DFT results

zirconium titanium oxide (ZrTi3O8) [Cm, #8], +2% uniaxial strain along [100]
functional: DFT-PBEsol
maximum distance from O to its first-shell neighbors: 2.181 Å
mean strain normal to the load axis: -0.695 %

GeSi2O6 [C222, #21], -1% biaxial strain in the (001) plane
functional: DFT (LDA)
maximum distance from O to its first-shell neighbors: 1.718 Å
perpendicular strain ε⊥ along the (001) normal: 1.240 %

aluminum hafnium titanium oxide (Al4HfTiO10) [Amm2, #38], +2.4% biaxial strain in the (001) plane
functional: DFT-r2SCAN
maximum distance from O to its first-shell neighbors: 2.271 Å

magnesium zinc oxide (MgZn3O4) [Cm, #8], -1.5% biaxial strain in the (100) plane
functional: DFT-PBE
maximum distance from O to its first-shell neighbors: 2.006 Å
perpendicular strain ε⊥ along the (100) normal: 1.382 %